{"compound": "amorphous MoO3 with 4.1 OH per nm² (a model of molybdenum's native oxide), carrying the product of O-H* + Ru(acac)2(CO)2 → O-Ru(acac)(CO)2* + Hacac", "system": "H2 adsorbed, slab cell with a surface area of 1.46 nm²", "method": "transition-state theory on r2SCAN+rVV10", "remark": "not checked against measurements; one patch of a glass that a learned potential made; the precursor's own reaction is doubtful", "log10 of the prefactor of molecular desorption in s⁻¹ (250 °C)": 12.5, "log10 of the rate constant of molecular desorption in s⁻¹ (250 °C)": 12.9, "log10 of the rate constant of molecular desorption in s⁻¹ (350 °C)": 12.9, "log10 of the rate constant of molecular desorption in s⁻¹ (450 °C)": 12.8}